{"formula": "HfO2(001) (monoclinic, hydroxylated, bridging OH at 7.6 nm⁻²)", "case": "Hf atom (in Cl3Hf; bonded to 3 Cl, and to 3 O of the surface) of the adsorbed product of the step O-H* + HfCl4 → O-HfCl3* + HCl, θ = 0.95 nm⁻²", "xc": "HSE06 ΔSCF on r2SCAN+rVV10 geometries", "remark": "its lab check passed, but had no case like this; its calibration, in a metal, may not carry over; the product may have lower forms; less sure for a transition metal in a compound", "Hf 4f7/2 core-level binding energy (CLBE, from the surface's pre-adsorption vacuum level, aligned to one measured peak) [eV]": 21.95}